According to PET-MAD-S 1.6 (machine-learned potential), InCuAg (P6̄m2, #187) has a lowest optical phonon at the zone centre (negative if imaginary) of -46.64 cm⁻¹. According to EAM (force field), Pt₂NiCo (Pmm2, #25) has a volume of 13 Å³/atom. According to r2SCAN+rVV10, C₂₆H₁₀F₄S₄ (P2₁/c, #14) (external pressure of 1 GPa) (remark: doubtful) has a hole mass (harmonic mean over directions) of 4.317 m_e. According to DFT (PBEsol), Pb₇SnIr₂ (Cm, #8) (under biaxial strain of +1.5% in the (001) plane) has a density of states within about 0.2 eV of the Fermi level of 0.466 states/eV per atom, an energy relative to the unstrained cell of 4.953 meV/atom and a mean in-plane stress, positive in tension of 1.999 GPa.